Mg4Nb2S9 [P63/m, No. 176]
functional: r2SCANh
calculated minimum direct band gap: 2.490 eV

HfNbC2 [P4/mmm]
functional: DFT (LDA)
V/N: 11 Å3/atom

hexagonal LiO [P63/mmc]
functional: DFT-PBEsol
electron band mass: 0.90 m₀

Y3ScO6 [R3], -1.6% uniaxial strain along [0001]
functional: hybrid DFT (HSE06)
avg. transverse strain εT: 0.361 %

Pb2FeNbO6 [Fm-3m], +2.4% uniaxial strain along [110]
functional: DFT-PBEsol
remark: not the ground state
magnetization M: 0.5 μB/atom

Cr5Ge3C [P63/mcm]
functional: PET-OMat-S (machine-learned potential)
incompressibility: 148 GPa

LaTaN2O [Fmmm, No. 69]
functional: SCAN
remark: doubtful: it includes the strain energy of another functional's geometry
formation energy from the elements: -2.2 eV per atom

Ca3ZnO [Pm-3m]
functional: hybrid DFT (HSE06)
formation energy from the elements: -1.2 eV per atom

AuInS2 [P42/m, No. 84]
functional: PET-OMat-S (machine-learned potential)
incompressibility: 6 GPa

Mg2Y2Rh4SnSi3 [P-1], P-1 order with 42% unlike pairs
functional: vdW-DF2
calculated energy band gap: 0.0 eV

SrPbHf2O6 [P4/mmm, No. 123]
functional: DFT-PBEsol
remark: doubtful
hole conductivity effective mass (directional harmonic mean): 1.502 m₀

MoCo4Al5 [P4/mmm, No. 123], +2.4% biaxial strain in the (001) plane
functional: DFT (r2SCAN)
average DOS within approximately ±0.2 eV of the Fermi level: 0.643 states/eV per atom
mean in-plane stress σ∥ (positive = tensile): 7.593 GPa

Mg2Ti2Ir2InAl [P-4m2, No. 115], +1% biaxial strain in the (001) plane
functional: hybrid DFT (HSE06)
calculated energy band gap: 1.3 eV

Rb2Pb3Te5 [C2/m, No. 12]
functional: DFT-PBEsol
formation energy from the elements: -0.5 eV per atom

δ-Ni2Al3 [P-3m1]
functional: PET-OMat-S (machine-learned potential)
formation energy from the elements: -0.6 eV per atom
measured: formation enthalpy = -67.5 kcal/mol (298 K)

PdNi6Cu3Sn2 [P-3m1, No. 164]
functional: vdW-DF
average DOS within approximately ±0.4 eV of the Fermi level: 0.722 states/eV per atom